Simulation summary

hexagonal samarium zinc germanide Sm2Zn6Ge3 [P-62m, no. 189] by r2SCAN -> formation energy -0.48 eV/atom
trigonal manganese technetium bromide MnTcBr6 [P312, no. 149] by r²SCAN+U+rVV10 -> formation energy -0.84 eV/atom
tetragonal lithium manganese phosphide LiMnP [P4222, no. 93] by r2SCAN -> formation energy -0.74 eV/atom
Li4MgP2 [R-3m] by r2SCAN -> formation energy -0.77 eV/atom
monoclinic gadolinium osmium oxide Gd2OsO7 [P21, no. 4] by r2SCAN -> formation energy -2.33 eV/atom
B2O3 [P63/m] by r²SCAN+rVV10 -> formation energy -2.53 eV/atom [lab value: B2O3 (hexagonal, P3121): formation enthalpy -2.637 eV/atom]
rhombohedral dipalladium trioxide [R-3c, no. 167] by r2SCAN -> formation energy -0.37 eV/atom
orthorhombic strontium tin sulfide Sr2SnS4 [Ama2, no. 40] by HSEsol -> formation energy -1.57 eV/atom
LuCuTeSe [P3m1] by r2SCAN -> formation energy -1.16 eV/atom
cubic potassium tantalum selenide K3TaSe4 [I-43m, no. 217] by r²SCAN+rVV10 -> formation energy -1.30 eV/atom
tetragonal BiHgO2Cl [P4/nmm, no. 129] by optB86b-vdW -> formation energy -0.89 eV/atom
rhombohedral platinum telluride PtTe [R-3m, no. 166] by r²SCAN+rVV10 -> formation energy -0.37 eV/atom
cubic ScPtZn2 intermetallic [Fm-3m, no. 225] by r2SCAN -> formation energy -0.73 eV/atom
monoclinic RbAlGe2O6 [C2/m, no. 12] by r2SCAN -> formation energy -2.23 eV/atom
monoclinic lithium silver mercury oxide LiAgHgO2 [Cc, no. 9] by r2SCAN -> formation energy -0.79 eV/atom
Ta6CoGe2 [P-62m] by PBE -> formation energy -0.31 eV/atom